Computed values

When Ge₂NiPt (010) [Pmc2₁] (18.2 Å film) is calculated with PBEsol (remark: doubtful: it includes the strain energy of another functional's geometry), the specific surface energy is 1.86 J/m². When half-Heusler NiSbSc is calculated with SevenNet-0+D3(BJ) (machine-learned potential), the V/N is 18.3 Å³/atom. We ran PBEsol on the Va_{C}⁰ defect in CHfNTi [R3m] (28-atom cell, from the pure elements) and found that its defect formation enthalpy ΔH_f is 1.31 eV. When AlO₃Sc (11-20) [R3c] (7.7 Å film) is calculated with PBE, the specific surface energy is 1.45 J/m². When Ge₂MgO₆Zn [Cm] is calculated with PBE, the theoretical band gap E_g is 1.69 eV. We ran vdW-DF on GeLi₄O₂S₂ [Cmcm] and found that its V/N is 15.1 Å³/atom. When MoCrC2 [P-3m1] is calculated with SevenNet-0 (machine-learned potential) (remark: without LO-TO splitting), the highest Γ-point phonon frequency is 658 cm-1. When K2Te [Fm-3m] is calculated with PBE, the theoretical largest gap near E_F is 2.155 eV and the theoretical gap between the highest occupied and lowest unoccupied levels is 2.155 eV. We ran PBE0@PBE on Al₄As₃Sb [P-43m] and found that its theoretical largest gap near E_F is 1.947 eV and its theoretical gap between the highest occupied and lowest unoccupied levels is 1.947 eV. When a (100)-oriented film of GeN₂OSi (about 10 Å thick (on the ordered crystal's own axes), with P for the outermost N) is calculated with PBE, the theoretical min. direct gap is 1.987 eV. When the Va_{Ta}⁰ defect in MoS₃TaTe [P3m1] (24-atom cell) is calculated with LDA, the density of electronic states g(E) within roughly 0.4 eV on either side of the Fermi level is 0.363 states/eV per atom. We ran PBE on the W_{Mo} defect in MoN₂Nb [P-3m1] (1 in 8) and found that its density of electronic states g(E) within roughly 0.4 eV on either side of the Fermi level is 0.443 states/eV per atom. When a neutral S vacancy (next to 4 Pb and 2 Sn) in SnPb3S4 [Cmmm] (32-atom cell) is calculated with PBEsol, the average nearest-neighbor outward relaxation at the defect site is -0.082 Å and the greatest distance moved by any host atom is 0.222 Å. When the Ag_{Mg}⁰ defect in AgMg [R-3m] (32-atom cell, Mg-rich) is calculated with PBE (remark: doubtful: it includes the strain energy of another functional's geometry), the defect formation enthalpy ΔH_f is 0.01 eV. When the (11-20) surface of CSi2 [P3m1] (8.0 Å film) is calculated with PET-OMat-S (machine-learned potential), the specific surface energy is 1.25 J/m². We ran PBEsol on fluorite-type F₂Mg and found that its highest Γ-point phonon frequency of the simulation cell is 468.4 cm-1.